DFT results

tantalum selenide (TaSe) (P2_1/m)
functional: r²SCAN+rVV10
remark: the magnetic order is undecided
magnetization M: 0.04 Bohr magnetons per atom

niobium manganese iron silicide (Nb2Mn2Fe2Si5) (Ibam)
functional: r²SCAN
magnetization M: 0.00 Bohr magnetons per atom

Sr2WO4S (P21/c)
functional: r²SCAN
magnetization M: 0.00 Bohr magnetons per atom

CoFeSc2AlO7 (P63mc)
functional: r²SCAN+U
magnetization M: 0.00 Bohr magnetons per atom

sodium alanate (Imma)
functional: r²SCAN
magnetization M: 0.00 Bohr magnetons per atom

BiOS (P1)
functional: r²SCAN+rVV10
magnetization M: 0.00 Bohr magnetons per atom

CaCo2AlSi2 (Cmcm)
functional: r²SCAN
magnetization M: 0.00 Bohr magnetons per atom

α-MoSi2 (I4/mmm)
functional: r²SCAN
magnetization M: 0.00 Bohr magnetons per atom